Calculated properties

Calculations on SrAg2Ge2 [I4/mmm] ((101) single crystal, transport along [010], fully diffuse surface scattering (p = 0)) with r2SCAN + a Boltzmann size-effect model (remark: not checked against measurements; its bulk resistivity comes from a calculation that missed its lab check) yield a film resistivity ρ at t = 5 nm, T = 295 K of 33.5 μΩ·cm, a film resistivity ρ at t = 10 nm, T = 295 K of 24.5 μΩ·cm and a film resistivity ρ at t = 20 nm, T = 295 K of 19.8 μΩ·cm. With r2SCAN-D4//rev-vdW-DF2, we obtain for solid Au(C11H20N2)(Me) (C11H20N2 has SMILES CC(C)(C)n1[c-][n+](C(C)(C)C)cc1) (molecular crystal, space group P21/c, 8 formula units per primitive cell) (remark: the same calculation in rev-vdW-DF2 missed its lab check on differences between like compounds) a static energy of sublimation ΔE_sub, phonons and molecular vibrations excluded of 110.4 kJ mol⁻¹, an enthalpy of sublimation at 298 K, estimated as the static sublimation energy minus 2RT of 105.4 kJ mol⁻¹ and a static sublimation energy (D4 dispersion term only) of 64.8 kJ mol⁻¹. Calculations on the etch step (*Si)SiBr3 + H2O(g) → *SiH + SiBr3(OH)(g) (H2O breaking the last Si-Si back bond) on Si(111), with one H on each top Si atom (1.15 nm² cell) with RPBE//r2SCAN+rVV10 (remark: not checked against measurements) yield an energy of adsorption before reaction (negative = favourable) of 0.08 eV, an overall reaction energy (isolated reactants to isolated products) of -1.08 eV, an energy of reaction from infinitely separated reactants to surface-bound products prior to desorption of -0.91 eV and an energy required to desorb the volatile reaction product of -0.17 eV. Calculations on the gas-phase ion-pair formation e⁻ + TiCl4(AsH3) → TiCl3(AsH3)⁺ + Cl⁻ + e⁻ with r2SCAN-D4//ωB97X-D3(BJ) (remark: not checked against measurements) yield a thermochemical threshold at 0 K of 7.29 eV.